AgCuAl in Imm2 was studied in LDA, where its density of electronic states g(E) within roughly 0.4 eV on either side of the Fermi level equals 0.227 states/eV per atom.
Within rSCAN, a neutral selenium-on-tellurium antisite (3-fold site) in ZrMoSe2Te2 in Pm (24-atom cell) is found to have a density of electronic states g(E) within roughly 0.4 eV on either side of the Fermi level of 0.464 states/eV per atom.
Within PBEsol, Ta2W3CN4 in P-6m2 is found to have a density of electronic states g(E) within roughly 0.4 eV on either side of the Fermi level of 0.394 states/eV per atom.
A tantalum-on-hafnium substitution in hafnium disilicide (HfSi2) in Fddd (1 in 12) was studied in PBE, where its density of electronic states g(E) within roughly 0.4 eV on either side of the Fermi level equals 0.302 states/eV per atom.
Mg substituting for Al in A15 Nb3Al in Pm-3n (25% Mg) was studied in PW91, where its density of electronic states g(E) within roughly 0.4 eV on either side of the Fermi level equals 1.287 states/eV per atom.
Within PBEsol, a neutral Ge vacancy (site 2 of 6) in Si7CGe6 in P1 (28-atom cell) is found to have a density of electronic states g(E) within roughly 0.4 eV on either side of the Fermi level of 0.195 states/eV per atom.
Within PBEsol, a nitrogen-on-oxygen substitution in rutile iridium oxide (1 in 16) is found to have a density of electronic states g(E) within roughly 0.4 eV on either side of the Fermi level of 0.442 states/eV per atom.
Within LAK, NbSnSe4 in P2/m is found to have a density of electronic states g(E) within roughly 0.4 eV on either side of the Fermi level of 0.352 states/eV per atom.
A neutral iron-on-copper antisite (next to 4 S) in Cu2FeSSe2 in P3m1 (36-atom cell) was studied in PBEsol, where its density of electronic states g(E) within roughly 0.4 eV on either side of the Fermi level equals 0.509 states/eV per atom, its spin polarization near E_F equals -11.92 %, its total spin moment m_s of the cell equals 14.41 Bohr magnetons and its maximum atom-resolved spin moment equals 2.666 Bohr magnetons.
Within PBEsol, KLi3 in Fm-3m is found to have a density of electronic states g(E) within roughly 0.4 eV on either side of the Fermi level of 0.613 states/eV per atom, an orientationally averaged unscreened plasma frequency of 4.970 eV and a direction-averaged ρλ of 14.41 10⁻¹⁶ Ω m².
A neutral mercury interstitial in YHg in Pm-3m (32-atom cell) was studied in PBEsol, where its density of electronic states g(E) within roughly 0.4 eV on either side of the Fermi level equals 0.842 states/eV per atom.
A tin-on-aluminum substitution in tetragonal Pt3Al in P4/mbm (12.5% Sn) was studied in PBE (remark: doubtful: the average over energy may be far from the value at the Fermi level itself, and can even change the other way), where its density of electronic states g(E) within roughly 0.4 eV on either side of the Fermi level equals 0.504 states/eV per atom.
Within PBEsol, Hf2CN in R-3m is found to have a density of electronic states g(E) within roughly 0.4 eV on either side of the Fermi level of 0.235 states/eV per atom.
Within revTPSS, HfZr4C2N3 in C2/m is found to have a density of electronic states g(E) within roughly 0.4 eV on either side of the Fermi level of 0.257 states/eV per atom.
Within GFN1-xTB (tight binding), a neutral O interstitial in NbMoS2Se2 in P3m1 (under -0.8% of biaxial strain in the (0001) plane, 24-atom cell) is found to have a density of electronic states g(E) within roughly 0.4 eV on either side of the Fermi level of 0.382 states/eV per atom.
Within r2SCAN, neutral carbon in an interstitial position in Ta2WMoP4 in Amm2 (24-atom cell) is found to have a density of electronic states g(E) within roughly 0.4 eV on either side of the Fermi level of 0.303 states/eV per atom.
Within r2SCAN, a niobium-on-tungsten substitution in tetragonal tungsten disilicide in I4/mmm (under +2% of biaxial strain in the (001) plane, 1 in 9) is found to have a density of electronic states g(E) within roughly 0.4 eV on either side of the Fermi level of 0.160 states/eV per atom.
Within r2SCAN, a chlorine-on-sulfur substitution (site 2 of 6) in NbMoS3Se in P3m1 (16.7% Cl) is found to have a density of electronic states g(E) within roughly 0.4 eV on either side of the Fermi level of 0.553 states/eV per atom.
A boron-on-carbon substitution in Si2CGe in Pmn21 (25% B) was studied in r2SCAN+D3(BJ), where its density of electronic states g(E) within roughly 0.4 eV on either side of the Fermi level equals 0.065 states/eV per atom.
Within LDA, a neutral tin vacancy (12-fold site) in Remeika phase La3Co4Sn13 (40-atom cell) is found to have a density of electronic states g(E) within roughly 0.4 eV on either side of the Fermi level of 0.402 states/eV per atom.
Neutral nitrogen in an interstitial position in FeSi-type PtAl (32-atom cell) was studied in PBE, where its density of electronic states g(E) within roughly 0.4 eV on either side of the Fermi level equals 0.205 states/eV per atom.
A phosphorus-on-arsenic substitution (3-fold site) in ReFeAs in P-62m (1 in 9) was studied in PBE, where its density of electronic states g(E) within roughly 0.4 eV on either side of the Fermi level equals 0.778 states/eV per atom, its spin polarization near E_F equals 5.14 %, its total spin moment m_s of the cell equals 2.424 Bohr magnetons and its maximum atom-resolved spin moment equals 0.355 Bohr magnetons.
Within PBE, a fluorine-on-oxygen substitution (site 2 of 2) in CaCo4O8 in R-3m (1 in 16) (remark: doubtful) is found to have a density of electronic states g(E) within roughly 0.4 eV on either side of the Fermi level of 0.480 states/eV per atom and a spin polarization near E_F of -57.06 %.
A neutral gold-on-zinc antisite (next to 2 Al, 4 Au and 4 Zn) in Au4Al5Zn3 in P-42m (24-atom cell) was studied in PBE, where its density of electronic states g(E) within roughly 0.4 eV on either side of the Fermi level equals 0.338 states/eV per atom.
A neutral Mg interstitial in Mg4AlSb in R-3m (24-atom cell) was studied in PBE (remark: doubtful), where its density of electronic states g(E) within roughly 0.4 eV on either side of the Fermi level equals 0.269 states/eV per atom.
Within PBEsol, zirconium trialuminide (ZrAl3) in C2/m is found to have a density of electronic states g(E) within roughly 0.4 eV on either side of the Fermi level of 0.263 states/eV per atom.
WSiC2 in P3m1 was studied in r2SCAN, where its density of electronic states g(E) within roughly 0.4 eV on either side of the Fermi level equals 0.369 states/eV per atom.
Within rev-vdW-DF2, PtNiTe2 in R3m (under +1.5% of biaxial strain in the (0001) plane) is found to have a density of electronic states g(E) within roughly 0.4 eV on either side of the Fermi level of 0.532 states/eV per atom.
A two-dimensional structure of platinum diselenide (PtSe2) was studied in PBE (remark: doubtful: the average over energy may be far from the value at the Fermi level itself, and can even change the other way), where its density of electronic states g(E) within roughly 0.4 eV on either side of the Fermi level equals 0.015 states/eV per atom.
Within r2SCAN, LuGa3 in Pm-3m (remark: doubtful) is found to have a density of electronic states g(E) within roughly 0.4 eV on either side of the Fermi level of 0.300 states/eV per atom.
Within PBEsol, a sulfur-on-nitrogen substitution in LaNiBN in P4/nmm (25% S) is found to have a density of electronic states g(E) within roughly 0.4 eV on either side of the Fermi level of 0.426 states/eV per atom.
A lead-on-tantalum substitution in ScTaMo4 in F-43m (1 in 4) was studied in PBE, where its density of electronic states g(E) within roughly 0.4 eV on either side of the Fermi level equals 0.682 states/eV per atom.